First-principles data

| crystal | space group | system | functional | remark | Arrhenius activation energy of D_c for the Si antisite-vacancy pair at 300 °C, including defect formation and migration [eV] | c-axis effective activation energy for diffusion mediated by Mo interstitials at 300 °C, E_f + E_m [eV] | c-axis effective activation energy for diffusion mediated by Si interstitials at 300 °C, E_f + E_m [eV] |
|---|---|---|---|---|---|---|---|
| molybdenum disilicide | I4/mmm, No. 139 | 0.2 at.% excess Si | r2SCAN + dilute-defect thermodynamics | this method missed its lab check on diffusion in compounds; a lower path may exist; may not be converged with the cell's size | 6.61 | 13.97 | 6.58 |